* Bi1 Ce1 Pt1 (F4̄3m, No. 216): r2SCAN+rVV10 hydrostatic pressure coefficient of the energy gap 13.1 meV/GPa, calculated bandgap volume deformation potential αV -1.19 eV, calculated change in the smallest direct energy gap per unit volumetric strain -4.52 eV, logarithmic derivative of the magnetic moment with respect to volume 0.40, bulk modulus B 91.0 GPa
* Al2 Ba2 Ca1 P4 (C2/m, No. 12): r2SCAN+rVV10 hydrostatic pressure coefficient of the energy gap -44.2 meV/GPa, calculated bandgap volume deformation potential αV 2.29 eV, calculated change in the smallest direct energy gap per unit volumetric strain 2.27 eV, bulk modulus B 51.9 GPa